{"formula": "diamond cubic Si", "sg": "Fd-3m", "case": "interstitial Ca, in its lowest form at each charge", "xc": "HSE06", "remark": "the spin is unsure", "change in formation energy at a hydrostatic volume change of -1.5% (charge 0) [meV]": 170, "change in formation energy at a hydrostatic volume change of +1.5% (charge 0) [meV]": -165}
{"formula": "fluorine incorporated in place of oxygen in an amorphous In-Ga-O network (In-to-Ga ratio of 1 to 5)", "case": "at an O site originally bonded to Ga at 1.89 Å, Ga at 1.93 Å, Ga at 2.06 Å, Ga at 2.28 Å, Fermi level at the conduction band minimum, against ½F2 and ½O2", "xc": "HISS", "remark": "a learned potential made the glass; not checked against measurements; one site in one model; includes a lasting rearrangement of the glass", "formation energy (charge +1) [eV]": -0.71, "formation energy (charge -1) [eV]": 0.62}
{"formula": "isolated neutral Ca–Mo atom pair", "case": "lowest electronic state found, spin-unrestricted", "xc": "scalar-relativistic Hartree-Fock", "remark": "unlike r2SCAN's", "net number of unpaired spins (2.2 Å apart)": 6, "net number of unpaired spins (2.4 Å apart)": 6}
{"formula": "the reaction CH3* → CH2* + H* on Si-terminated hexagonal MoSi2(10-11)", "xc": "optB88-vdW//rev-vdW-DF2", "remark": "the same calculation in rev-vdW-DF2 missed its lab check", "activation barrier from the adsorbed reactant [eV]": 0.93}
{"formula": "wurtzite BeO", "sg": "P63mc", "case": "C on O's site", "xc": "r2SCAN", "remark": "the spin is unsure", "unpaired electrons (charge -1)": 1, "unpaired electrons (charge -2)": 0.0}
{"formula": "low-density a-InGaZnO4 model with ρ = 5.24 g·cm⁻³", "case": "In atom (neighbours O at 2.05, 2.17, 2.18, 2.20, 2.32 and 2.60 Å; nearest metal Zn at 3.13 Å; 4.5 Å from the defect) at an O vacancy (charge +1; the missing O was bonded to 2 Ga and 1 Zn; nearest metals Ga at 1.8 Å, Ga at 1.8 Å, Zn at 2.2 Å, Ga at 3.2 Å and In at 3.4 Å)", "xc": "HSE06 on r2SCAN geometries", "remark": "not checked against measurements; a learned potential made the glass; this method's Ga and In couplings were 30 to 70% too small in two measured radicals; the isotropic part lacks core polarization; this form is never the stable one in HSE06", "isotropic ¹¹⁵In hyperfine coupling [MHz]": 84.0, "principal ¹¹⁵In hyperfine value (smallest in size) [MHz]": 81.0, "principal ¹¹⁵In hyperfine value (middle in size) [MHz]": 81.0, "principal ¹¹⁵In hyperfine value (largest in size) [MHz]": 88.0}
{"formula": "SiH3SiH2 adsorbed on Mo(110) precovered with 5.3 Cl per nm²", "case": "1.12 nm² cell", "xc": "rev-vdW-DF2", "remark": "this method missed its lab check on clean surfaces; the layer rearranges into a higher form than its reference, and a lower one may exist; an adsorbate has partly split; an adsorbed state may be short-lived", "formation energy (against SiH4(g) and H2(g)) [eV]": -1.93, "change in adsorption energy from the clean surface (positive if weaker) [eV]": 0.31}
{"formula": "pristine wurtzite ZnO(10-10)", "case": "reaction Zn* + 2 HCl(g) + PEt3(g) → Zn vacancy holding 2 H + ZnCl2(PEt3)(g) at a top Zn atom (originally bonded to 3 O), 1.34 nm² cell", "xc": "HSE06-D3(BJ)//r2SCAN+rVV10", "remark": "not checked against measurements", "overall reaction energy per atom removed [eV]": -2.45}
{"formula": "wurtzite GaN", "sg": "P63mc, hexagonal", "case": "point defect O_N, charge +1, C3v symmetry, local vibrational mode: the 2nd highest of 2, in a phonon gap", "xc": "r2SCAN", "remark": "its lab check passed, but had no case like this", "isotope shift of the harmonic wavenumber (¹⁸O in place of ¹⁶O at the defect's O) [cm-1]": -20.9}
{"formula": "cleavage of chlorine from surface-bound SiClF3, with SiF3 and Cl both staying adsorbed, on TaSi2(10-12) terminated by silicon", "xc": "harmonic transition-state theory on rev-vdW-DF2", "remark": "this method missed its lab check on barriers", "log10 of the forward rate constant in s⁻¹ (200 °C)": 6.8, "log10 of the forward rate constant in s⁻¹ (300 °C)": 7.7, "log10 of the forward rate constant in s⁻¹ (400 °C)": 8.4, "log10 of the backward rate constant in s⁻¹ (300 °C, per site at unit coverages)": 0.4, "log10 of the reaction probability per collision from the gas (300 °C)": -5.9}
{"formula": "isolated neutral C–Hg atom pair", "case": "lowest electronic state found, head-on collision, by centre-of-mass energy", "xc": "scalar-relativistic PBE0", "remark": "not checked against measurements", "distance of closest approach (at 1000 eV) [Å]": 0.4571, "distance of closest approach (at 3000 eV) [Å]": 0.303}
{"formula": "Si2 Ti1", "sg": "P6222, hexagonal", "case": "slip by 1/3[11-20] on (0001), between atomic planes 2.19 Å apart", "xc": "PBEsol on r2SCAN geometries", "remark": "not checked against measurements", "unstable stacking fault energy (relaxed only along the normal) [mJ/m²]": 1478}